B2 RuSi / r²SCAN / phonon-limited resistivity at 300 K along the best direction in r2SCAN, with any correction for spin-orbit coupling 4.55 μΩ cm